Formula; Case; Functional; Remark; in-plane optical dielectric constant (perpendicular to c); High-frequency dielectric constant parallel to the c axis
(Be, Ge)-codoped w-AlN with Be on 25% and Ge on 25% of cation sites; stress-free, Al24Be12Ge12N48 SQS supercell, one configuration; DFT (PBEsol); the same calculation in r2SCAN+rVV10 missed its lab check; 5.04; 5.25
(Zn, V)-codoped w-AlN with Zn on 8.33% and V on 4.17% of cation sites; stress-free, Al42Zn4V2N48 SQS supercell, one configuration; DFT (PBEsol); the same calculation in r2SCAN+rVV10 missed its lab check; 5.09; 5.35
gadolinium-doped wurtzite Al0.75Sc0.25N (16.7% of cation sites); stress-free, Al28Sc12Gd8N48 SQS supercell, one configuration; DFT (r2SCAN); the same calculation in r2SCAN+rVV10 missed its lab check; 5.34; 5.51
wurtzite-structure Al0.67Sc0.33N with 12.5% anion-site occupancy by oxygen and 4.17% charge-compensating metal-site vacancies; stress-free, Al30Sc16N42O6 SQS supercell, one configuration; DFT (PBEsol); the same calculation in r2SCAN+rVV10 missed its lab check; 5.13; 5.33